With B3LYP-D4/C-PCM with no outer waters, we obtain for aqueous [VO(HPO4)(H2O)4] (distorted octahedral, doublet, ligand bound by 1 phosphoryl O, protonated at phosphoryl O; ligand, in any protonation state: phosphate) a O-H bond length of the most positive H of 0.972 Å, a zero-point energy of 345.3 kJ/mol and a coordination number of V of 6. With B3LYP-D4/C-PCM with no outer waters, we obtain for the uncharged aqueous species [TiF(OH)2(H2O)3] (octahedral, doublet) a O-H bond length of the most positive H of 0.971 Å, a zero-point energy of 260.5 kJ/mol and a coordination number of Ti of 6. Calculations on [Y(H2PO4)2(H2O)6]⁺(aq) (square antiprismatic, singlet, ligand bound by 2 phosphoryl O, protonated at phosphoryl O ×4; ligand, in any protonation state: phosphate) with B3LYP-D4/C-PCM with no outer waters yield a O-H bond length of the most positive H of 0.973 Å, a zero-point energy of 588.3 kJ/mol and a coordination number of Y of 8. Calculations on the [WF4(OH)2]²⁻ anion in water (octahedral, triplet) with B3LYP-D4/C-PCM with no outer waters yield a O-H bond length of the most positive H of 0.971 Å, a zero-point energy of 85.1 kJ/mol and a coordination number of W of 6. With B3LYP-D4/C-PCM with no outer waters, we obtain for the uncharged aqueous species [Pd(CH2N5)(OH)(H2O)2] (square planar, singlet, ligand bound by 1 ring N; ligand, in any protonation state: 5-aminotetrazolate) a O-H bond length of the most positive H of 0.974 Å, a zero-point energy of 308.3 kJ/mol and a coordination number of Pd of 4. With B3LYP-D4/C-PCM with no outer waters, we obtain for the uncharged aqueous species [WO(C6H4O2)(C6H5O2)2] (distorted octahedral, singlet, ligand bound by 4 phenolic O and 1 phenolic OH, protonated at coordinated phenolic O and phenolic O; ligand, in any protonation state: catecholate) a O-H bond length of the most positive H of 0.972 Å, a zero-point energy of 758.3 kJ/mol and a coordination number of W of 6. Calculations on [Mn(SO4)(H2O)5]⁺(aq) (octahedral, quintet, ligand bound by 1 sulfuryl O; ligand, in any protonation state: sulfate) with B3LYP-D4/C-PCM with no outer waters yield a O-H bond length of the most positive H of 0.975 Å, a zero-point energy of 374.1 kJ/mol and a coordination number of Mn of 6. With B3LYP-D4/C-PCM with no outer waters, we obtain for aqueous [Bi(NH2OH)(OH)(H2O)6]²⁺ (distorted dodecahedral, singlet, ligand bound by 1 amine N, protonated at O on N; ligand, in any protonation state: hydroxylamine) a O-H bond length of the most positive H of 0.972 Å, a zero-point energy of 523.2 kJ/mol and a coordination number of Bi of 8. Calculations on [RuI2(H2O)4]⁺(aq) (octahedral, doublet) with B3LYP-D4/C-PCM with no outer waters yield a O-H bond length of the most positive H of 0.974 Å, a zero-point energy of 270.6 kJ/mol and a coordination number of Ru of 6. Calculations on [Cu(C6H5N3)2(H2O)]⁺(aq) (T-shaped, singlet, ligand bound by 2 ring N, protonated at ring N ×2; ligand, in any protonation state: benzotriazole) with B3LYP-D4/C-PCM with no outer waters yield a O-H bond length of the most positive H of 0.970 Å, a zero-point energy of 632.3 kJ/mol and a coordination number of Cu of 3.